With DFT-HSE06, we obtain for a neutral O vacancy defect (site 3 of 3) in ordered Hf0.75Zr0.25O2 in #12 (36-atom simulation cell) an average displacement of first-nearest-neighbor atoms away from the defect site of -0.011 Å and a max. displacement of host atoms of 0.058 Å. With DFT-PBEsol, we obtain for ordered KSn2Se0.5S3.5 in #1 a calculated band gap of 1.56 eV. Calculations on a neutral N vacancy defect (next to 3 Hf and 3 Ti) in Ti5Hf2C2N5 in #2 (28-atom simulation cell) with DFT-r2SCAN yield an average displacement of first-nearest-neighbor atoms away from the defect site of 0.057 Å and a max. displacement of host atoms of 0.093 Å. Calculations on PbSn5Se2S4 in #5 with PET-MAD-S 1.6 (machine-learned potential) yield a ΔHf of -0.46 eV atom⁻¹.